Relaxed structures from a DFT study of one N2 molecule on free-standing monolayer h-BN with a divacancy

They can include metastable forms, forms that only their symmetry keeps from distorting, and reference structures, such as a clean host or a free molecule. Many lattices were held, and may come from another functional. Learned potentials proposed many of the starting structures, and made any amorphous part.

A sheet (35 B and 37 N atoms), relaxed in r2SCAN+rVV10:
72
Lattice="14.9898 0 0 -7.4949 12.9816 0 0 0 14" pbc="T T F"
N -5.542 10.467 5.345
B -4.273 11.125 5.335
N -4.337 12.553 5.326
B 1.811 0.08 5.352
B 4.377 0.324 5.354
B 6.868 0.364 5.391
B 9.356 0.4 5.417
B 11.844 0.482 5.42
N -0.882 1.574 5.408
N 1.753 1.565 5.377
N 4.317 1.762 5.372
N 6.817 1.811 5.397
N 9.292 1.841 5.422
N 11.73 1.886 5.43
B 0.476 2.243 5.396
B 3.02 2.4 5.379
B 5.56 2.519 5.387
B 13.003 2.489 5.419
B 8.05 2.556 5.41
B 10.511 2.59 5.427
N 0.542 3.781 5.402
N -1.92 3.935 5.416
N 3.056 3.874 5.389
N 5.567 3.97 5.392
N 8.059 4.005 5.409
N 10.549 4.019 5.421
B -0.65 4.605 5.408
B 1.804 4.577 5.397
B 4.311 4.667 5.391
B 6.815 4.724 5.398
B 9.309 4.737 5.41
B 11.83 4.684 5.415
N -3.126 6.123 5.403
N -0.613 6.068 5.405
N 1.866 6.067 5.401
N 4.36 6.141 5.393
N 6.844 6.18 5.393
N 9.338 6.178 5.398
B -1.853 6.811 5.399
B 0.636 6.81 5.403
B 3.119 6.857 5.398
B 5.612 6.92 5.392
B 8.096 6.913 5.391
B 10.617 6.857 5.392
N -4.343 8.294 5.373
N -1.827 8.257 5.387
N 0.671 8.271 5.402
N 3.177 8.338 5.402
N 5.671 8.404 5.391
N 8.131 8.368 5.379
B -3.071 8.979 5.37
B -0.576 8.991 5.392
B 1.918 9.031 5.404
B 9.405 9.035 5.366
B 4.437 9.136 5.399
B 6.929 9.172 5.384
N -3.044 10.416 5.352
N -0.566 10.44 5.387
N 1.937 10.483 5.407
N 4.494 10.627 5.404
N 7.019 10.686 5.382
B -1.813 11.157 5.367
B 0.673 11.186 5.4
B 3.185 11.248 5.411
B 8.333 11.379 5.362
B 5.794 11.453 5.398
N -1.856 12.601 5.367
N 0.632 12.633 5.405
N 3.131 12.682 5.419
N 5.693 12.963 5.407
N -4.723 12.571 8.633
N -5.572 11.874 8.674

A sheet (35 B and 37 N atoms), relaxed in r2SCAN+rVV10:
72
Lattice="14.9898 0 0 -7.4949 12.9816 0 0 0 14" pbc="T T F"
B 1.829 0.075 5.401
B 4.394 0.319 5.403
B 6.886 0.358 5.418
B 9.374 0.394 5.439
B 11.861 0.476 5.44
N -0.865 1.568 5.428
N 1.771 1.56 5.395
N 4.334 1.756 5.396
N 6.835 1.806 5.417
B 0.494 2.237 5.411
B 3.037 2.394 5.394
B 5.577 2.514 5.406
B 8.068 2.55 5.442
N 0.559 3.776 5.42
N 3.073 3.869 5.394
N 5.585 3.965 5.407
N 8.077 3.999 5.449
B -0.633 4.599 5.445
B 1.822 4.571 5.408
B 4.328 4.661 5.4
B 6.832 4.718 5.428
N -0.595 6.062 5.448
N 1.883 6.061 5.412
N 4.378 6.135 5.402
N 6.862 6.175 5.428
B 0.654 6.805 5.431
B 3.137 6.851 5.407
B 5.63 6.915 5.412
B 8.114 6.907 5.445
N 0.689 8.265 5.432
N 3.195 8.332 5.411
N 5.689 8.398 5.411
N 8.148 8.362 5.438
B -0.558 8.985 5.441
B 1.936 9.025 5.421
B 9.423 9.029 5.443
B 4.454 9.131 5.41
B 6.947 9.166 5.42
N -3.026 10.41 5.435
N -0.548 10.435 5.433
N -5.524 10.461 5.426
N 1.955 10.478 5.423
N 4.512 10.621 5.411
N 7.037 10.681 5.415
B -4.255 11.12 5.421
B -1.795 11.151 5.427
B 0.691 11.181 5.427
B 3.203 11.242 5.421
B 5.811 11.447 5.411
B 8.352 11.374 5.412
N -4.319 12.547 5.403
N -1.839 12.596 5.412
N 0.65 12.627 5.425
N 3.148 12.676 5.432
N 5.711 12.959 5.412
N 9.31 1.836 5.457
N 11.748 1.879 5.473
B 13.02 2.483 5.458
B 10.528 2.584 5.474
N -1.902 3.929 5.467
N 10.567 4.013 5.483
B 9.327 4.732 5.469
B 11.848 4.678 5.48
N -3.108 6.118 5.48
N 9.356 6.172 5.468
B -1.835 6.805 5.464
B 10.635 6.852 5.473
N -4.325 8.288 5.462
N -1.809 8.251 5.457
B -3.053 8.973 5.453
N 0.137 0.174 8.435
N 6.58 12.89 8.606

A sheet (35 B and 37 N atoms), relaxed in r2SCAN+rVV10:
72
Lattice="14.9898 0 0 -7.4949 12.9816 0 0 0 14" pbc="T T F"
B 1.828 0.077 5.419
B 4.394 0.321 5.428
B 6.886 0.36 5.447
N -0.865 1.57 5.442
N 1.771 1.562 5.417
N 4.334 1.759 5.424
N 6.835 1.808 5.446
B 0.495 2.24 5.429
B 3.037 2.397 5.419
B 5.577 2.516 5.432
N 0.56 3.778 5.435
N 3.073 3.871 5.419
N 5.585 3.967 5.428
B 1.822 4.573 5.427
B 4.328 4.663 5.42
B 6.832 4.72 5.438
N 1.883 6.063 5.43
N 4.378 6.137 5.418
N 6.861 6.177 5.43
B 0.654 6.807 5.441
B 3.137 6.854 5.425
B 5.629 6.917 5.422
B 8.114 6.909 5.437
N -4.326 8.29 5.443
N -1.809 8.253 5.45
N 0.688 8.267 5.443
N 3.195 8.334 5.429
N 5.688 8.4 5.42
N 8.148 8.364 5.429
B -3.053 8.975 5.444
B -0.559 8.987 5.446
B 1.936 9.028 5.438
B 9.423 9.031 5.433
B 4.454 9.133 5.426
B 6.947 9.168 5.424
N -3.027 10.412 5.437
N -0.549 10.437 5.446
N -5.524 10.463 5.425
N 1.954 10.48 5.444
N 4.512 10.623 5.43
N 7.036 10.683 5.423
B -4.256 11.122 5.428
B -1.796 11.154 5.441
B 0.691 11.183 5.448
B 3.203 11.245 5.444
B 5.81 11.449 5.427
B 8.352 11.376 5.42
N -4.319 12.549 5.423
N -1.839 12.598 5.437
N 5.711 12.96 5.432
B 9.374 0.396 5.464
B 11.861 0.478 5.461
N 9.31 1.838 5.475
N 11.748 1.882 5.489
B 13.02 2.486 5.469
B 8.067 2.553 5.46
B 10.528 2.586 5.486
N -1.902 3.931 5.469
N 8.077 4.002 5.456
N 10.567 4.015 5.482
B -0.633 4.601 5.451
B 9.327 4.734 5.465
B 11.848 4.681 5.474
N -3.109 6.12 5.464
N -0.595 6.064 5.45
N 9.355 6.174 5.453
B -1.835 6.808 5.455
B 10.635 6.854 5.454
N 0.649 12.63 5.454
N 3.148 12.679 5.458
N 0.14 0.132 8.465
N 6.596 12.777 8.583
